With r2SCAN, we obtain for As migration by the vacancy mechanism in zinc-blende InP (space group F-43m) (path: the lowest for long-range travel, on P's site, paired with a vacancy of P, charge -1) (remark: a rival form or path lies close; this method missed its lab check) a migration barrier at a hydrostatic volume change of +1.5% of 2.111 eV, a migration barrier at +2% biaxial strain in the (001) plane in the most favourable orientation of 2.026 eV, a migration barrier at -1% strain under uniaxial stress along [110] in the most favourable orientation of 2.142 eV and a migration barrier at +1% strain under uniaxial stress along [110] in the most favourable orientation of 2.102 eV.